amorphous SiO2 after drying, with 1.4 free OH/nm² and exposed, strained Si centers, intact adsorbed H2O2, coverage 0.69 per nm²
functional: r2SCAN on r2SCAN+rVV10 geometries
remark: one small patch, and a learned potential made the glass; the surface is metastable, as it has a lower form
shift of the vacuum level by the adsorbate (relative to the adsorbate-free surface): -0.10 eV

hydroxylated (0001) surface of α-Al2O3 with a bridging OH density of 15.3 nm⁻², adsorbed product of the step O-H* + O-AlMe2* → (O)2AlMe* + CH4 (earlier: AlMe3 monomer binds at O-H and loses Me as CH4), coverage 0.73 per nm²
functional: r2SCAN on r2SCAN+rVV10 geometries
remark: the product may have lower forms
shift of the vacuum level by the adsorbate (relative to the adsorbate-free surface): 0.38 eV

surface-hydroxylated m-HfO2(-111) (2.3 OH_t and 2.3 OH_br per nm²), intact adsorbed Hf(NEtMe)4, coverage 0.76 per nm²
functional: r2SCAN on r2SCAN+rVV10 geometries
shift of the vacuum level by the adsorbate (relative to the adsorbate-free surface): -0.58 eV

bare Si(100), with buckled dimers (p(2×2)), intact adsorbed SiH2I2, coverage 0.85 per nm²
functional: r2SCAN on r2SCAN+rVV10 geometries
remark: at best metastable, as a reacted form is lower
shift of the vacuum level by the adsorbate (relative to the adsorbate-free surface): -0.54 eV

β-Si3N4(0001) with 6.0 NH2 and 6.0 NH per nm², adsorbed product of the step N-SiCl3* + H → N-SiCl2* + HCl (earlier: SiCl4 binds at N-H and loses Cl as HCl), coverage 0.67 per nm²
functional: r2SCAN on r2SCAN+rVV10 geometries
remark: the product may have lower forms
shift of the vacuum level by the adsorbate (relative to the adsorbate-free surface): 0.67 eV